First-principles data

| crystal | case | method | remark | result |
|---|---|---|---|---|
| the intermediate in the aqueous cleavage of the Si-H bond of SiH(SiH3)2-H (a cluster model of silicon) by water | 6 further explicit waters, in pure water, associative path; at this point: adduct | B3LYP-D4/C-PCM | - | Si-H distance (bond to the leaving group) 1.623 Å; Si-O distance (new bond) 1.888 Å; angle between the new bond and the bond to the leaving group 177 degrees |
| second transition state in the aqueous cleavage of the Si-H bond of Si(SiH3)3-H (a cluster model of silicon) by F⁻ | 6 further explicit waters, etchant at 1 mol/L, associative path; at this point: Si-H breaks and H transfer | B3LYP-D4/C-PCM | - | Si-H distance (bond to the leaving group) 2.179 Å; magnitude of the imaginary frequency 93 cm-1 |
| intermediate in the aqueous oxidation of the Si-H bond of Si(OSiH3)2(SiH3)-H (a cluster model of silicon's native oxide) by ClO⁻ | 3 further explicit waters, etchant at 1 mol/L, multistep oxidation; at this point: adduct | B3LYP-D4/C-PCM | - | Si-H distance (bond to the leaving group) 1.484 Å |
| gas-phase reaction MoO2(acac)2 + SiH(NH2)3 → MoH(O)(OSi(NH2)3)(acac)2 | second reactant: a molecular model of a hydride on nitride; surface modeled: silicon nitride; acac: acetylacetonate | ωB97X-D3(BJ) | a species has a lower, rearranged form | Si-H distance (broken bond, in the product) 2.80 Å; Si-H Mayer bond order (broken bond, in the product) 0.00; Mo-H distance (new bond in the product) 1.62 Å; Mo-H Mayer bond order (new bond in the product) 0.94; Si-O distance (new bond in the product) 1.62 Å; Si-O Mayer bond order (new bond in the product) 1.17 |
| second transition state in the aqueous oxidation of the Si-H bond of Si(OSiH3)(SiH3)2-H (a cluster model of silicon's native oxide) by H2O2 with NH3 | 3 further explicit waters, etchant at 1 mol/L, its parts already together, multistep oxidation; at this point: H-O forms, Si-H breaks, O-O breaks and H transfer | B3LYP-D4/C-PCM | - | Si-H distance (bond to the leaving group) 1.629 Å; magnitude of the imaginary frequency 649 cm-1 |
| the reactant complex of the gas-phase oxidative addition Cu(hfac) + SiH2Cl2 → CuH(SiHCl2)(hfac) | singlet; hfac: hexafluoroacetylacetonate | ωB97X-D3(BJ) | - | Si-H distance (bond that the reaction breaks) 1.47 Å; Si-H Mayer bond order (bond that the reaction breaks) 0.95; Cu-Si distance (bond that the reaction forms) 3.07 Å; Cu-Si Mayer bond order (bond that the reaction forms) 0.06; Cu-H distance (bond that the reaction forms) 3.24 Å; Cu-H Mayer bond order (bond that the reaction forms) 0.00 |
| third transition state in the aqueous oxidation of the Si-H bond of Si(SiH3)(SnH3)(OH)-H (a cluster model of SiGeSn) by peracetic acid | 3 further explicit waters, etchant at 1 mol/L, multistep oxidation; at this point: H-O forms, Si-H breaks, O-O breaks and 3 H transfers | B3LYP-D4/C-PCM | - | Si-H distance (bond to the leaving group) 1.586 Å; magnitude of the imaginary frequency 590 cm-1 |
| transition state of the gas-phase silylation TaH3Cp2 + Si2H6 → TaH2(SiH3)Cp2 + SiH4 | along the singlet reaction coordinate | ωB97X-D3(BJ) | - | Si-H distance (forming bond) 1.86 Å; Si-H Mayer bond order (forming bond) 0.25 |
| second transition state in the aqueous cleavage of the Si-H bond of Si(OSiH3)2(SiH3)-H (a cluster model of silicon's native oxide) by HF with H3O⁺ | 3 further explicit waters, etchant at 1 mol/L, its parts already together, associative path; at this point: Si-H breaks and H transfer | B3LYP-D4/C-PCM | - | Si-H distance (bond to the leaving group) 1.689 Å; magnitude of the imaginary frequency 759 cm-1 |
| gas-phase formation of SiBrCl3 and H2 from SiHCl3 and HBr by protonolysis | - | ωB97X-D3(BJ) | - | Si-H distance (reacting bond in the first reactant) 1.47 Å; Si-H Mayer bond order (reacting bond in the first reactant) 0.94; Hirshfeld charge on the Si in the first reactant 0.35 e; H-Br distance (reacting bond in the second reactant) 1.42 Å; H-Br Mayer bond order (reacting bond in the second reactant) 0.99 |
| third intermediate in the aqueous cleavage of the Si-H bond of SiH(NH2)2-H (a cluster model of hydrogen-rich nitride or polysilazane) by HF2⁻ | 3 further explicit waters, etchant at 1 mol/L, associative path; at this point: with the bond broken and a new group on the center | B3LYP-D4/C-PCM | - | Si-H distance (bond to the leaving group) 3.866 Å |
| TS(Pt(CH3)2(CO)2 + SiH2Cl2 → PtH(SiHCl2)(CH3)2(CO)2, gas-phase oxidative addition) | along the singlet reaction coordinate | ωB97X-D3(BJ) | - | Si-H distance (breaking bond) 1.64 Å; Si-H Mayer bond order (breaking bond) 0.69; Pt-Si distance (forming bond) 2.53 Å; Pt-Si Mayer bond order (forming bond) 0.38; Pt-H distance (forming bond) 1.78 Å; Pt-H Mayer bond order (forming bond) 0.25 |
| the transition state of the gas-phase protolysis SiH2IN(CH3)2 + HI → SiHI2N(CH3)2 + H2 | singlet path | ωB97X-D3(BJ) | - | Si-H distance (breaking bond) 1.76 Å; Si-H Mayer bond order (breaking bond) 0.34; H-I distance (breaking bond) 2.16 Å; H-I Mayer bond order (breaking bond) 0.20; Si-I distance (forming bond) 2.91 Å; Si-I Mayer bond order (forming bond) 0.60 |
| gas-phase ligand exchange SiH(N(CH3)2)3 + AlCl3 → SiCl(N(CH3)2)3 + AlHCl2 | - | ωB97X-D3(BJ) | - | Si-H distance (reacting bond in the first reactant) 1.49 Å; Si-H Mayer bond order (reacting bond in the first reactant) 0.97; Hirshfeld charge on the Si in the first reactant 0.41 e; Al-Cl distance (reacting bond in the second reactant) 2.07 Å; Al-Cl Mayer bond order (reacting bond in the second reactant) 1.27; Hirshfeld charge on the Al in the second reactant 0.54 e |
| the gas-phase protolysis SiH2I2 + CH3CH(CH3)OH → SiHI2OCH(CH3)2 + H2 | - | ωB97X-D3(BJ) | - | Si-H distance (reacting bond in the first reactant) 1.48 Å; Si-H Mayer bond order (reacting bond in the first reactant) 0.94; Hirshfeld charge on the Si in the first reactant 0.24 e; H-O distance (reacting bond in the second reactant) 0.96 Å; H-O Mayer bond order (reacting bond in the second reactant) 0.98 |
| third intermediate in the aqueous cleavage of the Si-H bond of SiH(NH2)2-H (a cluster model of hydrogen-rich nitride or polysilazane) by water | 3 further explicit waters, in pure water, associative path; at this point: adduct | B3LYP-D4/C-PCM | - | Si-H distance (bond to the leaving group) 1.487 Å; Si-O distance (new bond) 1.611 Å; angle between the new bond and the bond to the leaving group 122 degrees |